NbVO$_{4}$ [P$\bar{4}$m2, No. 115], on the lattice of LuNbO4 by HSE03 => maximum local spin moment 1.556 Bohr magnetons
AuCl, sheet by PBE (remark: doubtful) => CBM depth below vacuum 3.57 eV
CuPt-ordered In$_{0.5}$Ga$_{0.5}$As by TPSS => atomic volume 26.3 Å^3/atom
CoTiF6 [Fm-3m], -3% biaxial strain in the (001) plane by PBEsol (remark: not the ground state) => DOS near E$_{F}$ (about ±0.2 eV) 0.734 states/eV per atom, spin polarization ratio near the Fermi energy -100 %, maximum local spin moment 2.534 Bohr magnetons, energy difference ΔE with respect to the unstrained lattice 21.71 meV per atom, mean in-plane stress (negative in compression) -9.111 GPa
Ru$_{3}$MoZr$_{2}$Si$_{3}$ [Amm2, No. 38], -0.75% biaxial strain in the (001) plane by PET-OMAD-S (machine-learned potential) => energy difference ΔE with respect to the unstrained lattice 2.020 meV per atom, mean in-plane stress (negative in compression) -2.814 GPa
ordered Sn$_{0.5}$Ge$_{0.5}$ [Imm2, No. 44], +0.5% biaxial strain in the (001) plane by PET-OMAD-S (machine-learned potential) => energy difference ΔE with respect to the unstrained lattice 0.316 meV per atom, mean in-plane stress (negative in compression) 0.352 GPa
zirconium tetrachloride (ZrCl$_{4}$) [P2/c, No. 13], -1% uniaxial strain along [100] by PBE+D3(BJ) => lowest ω$_{opt}$(Γ) (< 0 if imaginary) 44.63 cm-1, mean high-frequency relative permittivity 3.389, directionally averaged long-wavelength refractive index 1.841
anatase-type zirconia by MACE-MPA-0 (machine-learned potential) (remark: without LO-TO splitting) => maximum zone-center phonon frequency (no LO-TO splitting) 541 cm-1; vs experiment: ZrO2 (monoclinic, P21/c): highest zone-centre phonon 757 cm⁻¹ (highest Raman-active mode, Raman spectroscopy)
WSSe, sheet by PBEsol (remark: without LO-TO splitting) => maximum zone-center phonon frequency (no LO-TO splitting) 406 cm-1
BiSb$_{3}$Te$_{6}$ [R3m, No. 160], +1% biaxial strain in the (0001) plane by LDA => energy difference ΔE with respect to the unstrained lattice 1.395 meV per atom, mean in-plane stress (negative in compression) 0.693 GPa
AlGa$_{2}$As$_{2}$Sb [P3m1, No. 156], +1.5% uniaxial strain along [11-20] by PBEsol => atomic volume 24.9 Å^3/atom
Al2AsSb [P3m1] by MS2 => atomic volume 26.0 Å^3/atom
Mn2PBr [R3m] by rev-vdW-DF2 => total magnetic moment per atom 0.49 μB per atom
LuSiGeNbO$_{8}$ [I$\bar{4}$m2, No. 119] by PBEsol => atomic volume 11.3 Å^3/atom
hexagonal cadmium selenide by HSE06@PBE => calculated smallest valence-to-conduction band gap at the same k-point 1.445 eV; vs experiment: band gap 1.73 eV (wurtzite, at Γ)
ordered AgCl$_{0.5}$I$_{0.5}$ [P3m1, No. 156] by PBEsol (remark: without LO-TO splitting) => maximum zone-center phonon frequency (no LO-TO splitting) 187 cm-1
MgPb$_{2}$Se$_{2}$Te [P$\bar{3}$m1, No. 164], +2.4% uniaxial strain along [0001] by PBEsol (remark: doubtful: the gap is so narrow that the bands may be inverted) => hole eff. mass (directional harmonic avg.) 0.230 m_e
CuSe$_{3}$ [P4/mmm, No. 123] by PBEsol => enthalpy of formation 0.10 eV/atom
Ca5OSe4 [I4/mmm] by PBEsol => atomic volume 23.3 Å^3/atom
Hg$_{2}$Cd$_{3}$S$_{3}$Se$_{2}$ [R3m, No. 160], -0.5% biaxial strain in the (0001) plane by AM05 => calculated band gap E$_{g}$ 0.00 eV
Sn$_{2}$PbBaO$_{6}$ [Amm2, No. 38], on the lattice of SrPbSn2O6 by PBE0 => calculated smallest valence-to-conduction band gap at the same k-point 3.998 eV
YAgF$_{2}$I$_{2}$ [R3m, No. 160], on the lattice of NaYF2I2 by PBE+D3(BJ) => mean distance to the closest neighbouring atom 2.501 Å, average distance from the Ag site to its 6 nearest neighbors 2.882 Å
copper (Cu) by PBE+SOC => DOS near E$_{F}$ (about ±0.2 eV) 0.303 states/eV per atom, mean Fermi speed 10.88 10⁵ m/s
Ga$_{3}$Pb$_{3}$Ca$_{2}$ [P$\bar{4}$m2, No. 115] by PET-MAD-S 1.6 (machine-learned potential) => Voigt–Reuss–Hill shear modulus 9.54 GPa, Young's modulus (Voigt–Reuss–Hill average) 26.55 GPa, single-crystal elastic constant C11 47.04 GPa, single-crystal elastic constant C12 43.36 GPa, single-crystal elastic constant C13 31.03 GPa, single-crystal elastic constant C33 61.64 GPa